Simulation summary

Within HSEsol, the Rh6Sc2B(111) surface (space group Fm-3m) (4.6 Å film) is found to have a workfunction of 4.7 eV. RhCoTi (space group P2/c) was studied in PBEsol, where its average bond length from Co to its 12 closest atoms equals 2.585 Å. Ti2I5Br (space group Amm2) was studied in rev-vdW-DF2, where its formation energy per atom equals -1.2 eV per atom. Within r²SCAN+rVV10, a neutral manganese vacancy (VMn) in CoMnB2 (space group Pmc21) (32-atom cell) is found to have a DOS near EF (about ±0.4 eV) of 0.491 states/eV per atom, a spin polarisation in the vicinity of the Fermi level of -34.69 %, a total spin moment per cell of 15.66 μB and a maximum atom-resolved spin moment of 2.386 μB.